Calculated properties

- V₇Na₅O₁₄ in P1: r²SCAN+U Bader volume averaged over Na sites 8.0 Å³, Bader volume averaged over V sites 7.6 Å³, Bader volume averaged over O sites 14.0 Å³
- RhSr₃Sb₂ in Pnma: r²SCAN+rVV10 Bader volume averaged over Sr sites 21.7 Å³, Bader volume averaged over Rh sites 28.6 Å³, Bader volume averaged over Sb sites 46.7 Å³
- Ca3Y5S8 in R-3m: r²SCAN Bader volume averaged over Ca sites 12.9 Å³, Bader volume averaged over Y sites 15.4 Å³, Bader volume averaged over S sites 28.8 Å³
- Sn₄PtRh₂ in C2/m: r²SCAN Bader volume averaged over Rh sites 19.4 Å³, Bader volume averaged over Pt sites 22.9 Å³, Bader volume averaged over Sn sites 20.3 Å³
- BaP in C2/m: r²SCAN+rVV10 Bader volume averaged over Ba sites 28.2 Å³, Bader volume averaged over P sites 32.8 Å³
- ZnCu₃Te₄ in P4̄3m: r²SCAN Bader volume averaged over Cu sites 15.4 Å³, Bader volume averaged over Zn sites 14.1 Å³, Bader volume averaged over Te sites 33.0 Å³
- TiHg₆P₄Cl₇ in Pa3̄: r²SCAN Bader volume averaged over Hg sites 24.1 Å³, Bader volume averaged over Ti sites 9.4 Å³, Bader volume averaged over P sites 19.5 Å³, Bader volume averaged over Cl sites 26.5 Å³
- LaKTeS in R3m: r²SCAN+rVV10 Bader volume averaged over K sites 22.1 Å³, Bader volume averaged over La sites 22.8 Å³, Bader volume averaged over Te sites 49.9 Å³, Bader volume averaged over S sites 38.0 Å³